Calculated properties

We ran DFT-r2SCAN on tetragonal Zn2SrP [I-4m2, No. 119] and found that its energy of formation is -0.50 eV per atom. We ran DFT (LDA) on tetragonal TlKH2I4 [I422, No. 97] and found that its energy of formation is -0.82 eV per atom. We ran DFT-PBEsol on Ba3SrZn2As2Sb2 [Pm] and found that its energy of formation is -0.87 eV per atom. We ran r²SCAN+SOC on monoclinic AgLi3Br3I [Cm, No. 8] and found that its energy of formation is -1.43 eV per atom. We ran LAK on tetragonal Sn2PdLa5 [I4/mmm, No. 139] (remark: doubtful: it includes the strain energy of another functional's geometry) and found that its energy of formation is -0.40 eV per atom. When tetragonal ordered Hf1.5Ti0.5Pd [P4mm, No. 99] is calculated with DFT-r2SCAN, the energy of formation is -0.49 eV per atom. When rhombohedral ordered Mg0.4Zn0.6S0.8Te0.2 [R3m, No. 160] is calculated with DFT-PBEsol, the energy of formation is -0.87 eV per atom. We ran LAK on rhombohedral HgPb6STe6 [R3m, No. 160] (remark: doubtful: it includes the strain energy of another functional's geometry) and found that its energy of formation is -0.39 eV per atom.